Computed values

DFT (r2SCAN) predicts that MgIn2Po4 [I-4] has a lattice parameter a of 6.483 angstrom and a unit-cell edge length c of 12.93 angstrom.
PET-OMAD-S (machine-learned potential) gives a Sn-for-Ge substitution (SnGe) in Au2BaGeTe4 [I222, no. 23] (substituted fraction x = 1/4) (remark: doubtful: it relaxed to a cell whose proportions differ from the given one's by over 8%) a ΔE_sub of -0.22 eV.
MS-PBEl predicts that the HfCu2P2 (10-11) surface [P-3m1, no. 164] (slab thickness = 8.6 Å) has a work function φ of 5.16 eV.
WC predicts that a neutral Ta vacancy in Be17Ta2 [R-3m] (38-atom cell) has a near-Fermi-level density of states (DOS, window half-width ≈ 0.4 eV) of 0.180 states/eV per atom.